Computed values

We ran r2SCAN shifted to the HSE06 gap on CsAgTeF6 (P1) and found that its n(0) is 1.57, its clamped-ion dielectric permittivity ε(∞) is 2.46, its real part of the complex refractive index at 589 nm is 1.59, its Δn(λ → ∞) is 0.068, its birefringence Δn at 589 nm is 0.074 and its Abbe coefficient is 46.
We ran r2SCAN shifted to the HSE06 gap on Na6Hf2O7 (P-1) and found that its n(0) is 1.75, its clamped-ion dielectric permittivity ε(∞) is 3.07, its real part of the complex refractive index at 589 nm is 1.78, its Δn(λ → ∞) is 0.043, its birefringence Δn at 589 nm is 0.047 and its Abbe coefficient is 35.
We ran r2SCAN+rVV10 shifted to the HSE06 gap on cubic potassium hexachlororhenate(IV) and found that its n(0) is 1.86, its clamped-ion dielectric permittivity ε(∞) is 3.46, its real part of the complex refractive index at 589 nm is 1.92, its Abbe coefficient is 17, its direct-transition absorption onset at α = 1 × 10⁴ cm⁻¹ is 3.23 eV and its computed absorption threshold measured from the band-gap energy is 0.51 eV.
When magnesium cobaltite (MgCo2O4) (Fd-3m) is calculated with r2SCAN+U shifted to the HSE06 gap, the n(0) is 2.18, the clamped-ion dielectric permittivity ε(∞) is 4.76, the real part of the complex refractive index at 589 nm is 2.26, the Abbe coefficient is 20, the direct-transition absorption onset at α = 1 × 10⁴ cm⁻¹ is 4.21 eV and the computed absorption threshold measured from the band-gap energy is 0.06 eV.
When BaCe(AsO4)2 (P-3) is calculated with r2SCAN shifted to the HSE06 gap, the n(0) is 1.81, the clamped-ion dielectric permittivity ε(∞) is 3.26, the real part of the complex refractive index at 589 nm is 1.85, the Δn(λ → ∞) is 0.087, the birefringence Δn at 589 nm is 0.098 and the Abbe coefficient is 20.
We ran r2SCAN shifted to the HSE06 gap on Na2MnGeS4 (I-4) and found that its n(0) is 2.06, its clamped-ion dielectric permittivity ε(∞) is 4.24, its real part of the complex refractive index at 589 nm is 2.14, its Δn(λ → ∞) is 0.049, its birefringence Δn at 589 nm is 0.047 and its Abbe coefficient is 17.
When DyHI2 (R3m) is calculated with r2SCAN+rVV10 shifted to the HSE06 gap, the n(0) is 2.33, the clamped-ion dielectric permittivity ε(∞) is 5.41, the real part of the complex refractive index at 589 nm is 2.43, the Δn(λ → ∞) is 0.025, the birefringence Δn at 589 nm is 0.040 and the Abbe coefficient is 17.
We ran r2SCAN+U shifted to the HSE06 gap on Co2MnFe3(PO4)6 (R3) and found that its n(0) is 2.00, its clamped-ion dielectric permittivity ε(∞) is 3.99, its real part of the complex refractive index at 589 nm is 1.97, its Δn(λ → ∞) is 0.051, its birefringence Δn at 589 nm is 0.270 and its direct-transition absorption onset at α = 1 × 10⁴ cm⁻¹ is 1.69 eV.
We ran r2SCAN+rVV10 shifted to the HSE06 gap on CeCl3F (C2/m) and found that its n(0) is 2.20, its clamped-ion dielectric permittivity ε(∞) is 4.85, its real part of the complex refractive index at 589 nm is 2.64, its Δn(λ → ∞) is 0.226, its birefringence Δn at 589 nm is 0.400 and its direct-transition absorption onset at α = 1 × 10⁴ cm⁻¹ is 2.28 eV.
We ran r2SCAN+rVV10 shifted to the HSE06 gap on C15H13ClN2O3 (P-1) and found that its n(0) is 1.90, its clamped-ion dielectric permittivity ε(∞) is 3.61, its real part of the complex refractive index at 589 nm is 2.02, its Δn(λ → ∞) is 0.640, its birefringence Δn at 589 nm is 0.824 and its Abbe coefficient is 7.9.
We ran r2SCAN+U+rVV10 shifted to the HSE06 gap on TlFe2SnCl8 (P1) and found that its n(0) is 1.92, its clamped-ion dielectric permittivity ε(∞) is 3.70, its real part of the complex refractive index at 589 nm is 2.01, its Δn(λ → ∞) is 0.051, its birefringence Δn at 589 nm is 0.069 and its direct-transition absorption onset at α = 1 × 10⁴ cm⁻¹ is 2.74 eV.
When Cs3Rb(TeO3)2 (P-3m1) is calculated with r2SCAN+rVV10 shifted to the HSE06 gap, the n(0) is 1.74, the clamped-ion dielectric permittivity ε(∞) is 3.04, the real part of the complex refractive index at 589 nm is 1.78, the Δn(λ → ∞) is 0.069, the birefringence Δn at 589 nm is 0.079 and the Abbe coefficient is 30.
We ran r2SCAN+rVV10 shifted to the HSE06 gap on C4H6O3 (P21/c) and found that its n(0) is 1.59, its clamped-ion dielectric permittivity ε(∞) is 2.54, its real part of the complex refractive index at 589 nm is 1.61, its Δn(λ → ∞) is 0.126, its birefringence Δn at 589 nm is 0.132 and its Abbe coefficient is 71.
We ran r2SCAN+rVV10 shifted to the HSE06 gap on CsNaTiSe3 (Cmcm) and found that its n(0) is 2.39, its clamped-ion dielectric permittivity ε(∞) is 5.72, its real part of the complex refractive index at 589 nm is 2.89, its Δn(λ → ∞) is 0.270, its birefringence Δn at 589 nm is 0.791 and its direct-transition absorption onset at α = 1 × 10⁴ cm⁻¹ is 2.17 eV.
We ran r2SCAN+rVV10 shifted to the HSE06 gap on C2H14Cl2CuN10O14 (P-1) and found that its n(0) is 1.63, its clamped-ion dielectric permittivity ε(∞) is 2.66, its real part of the complex refractive index at 589 nm is 1.65, its Δn(λ → ∞) is 0.226, its birefringence Δn at 589 nm is 0.241 and its Abbe coefficient is 48.
We ran r2SCAN+rVV10 shifted to the HSE06 gap on DyErO2Br2 (P4mm) and found that its n(0) is 1.99, its clamped-ion dielectric permittivity ε(∞) is 3.95, its real part of the complex refractive index at 589 nm is 2.03, its Δn(λ → ∞) is 0.096, its birefringence Δn at 589 nm is 0.104 and its Abbe coefficient is 39.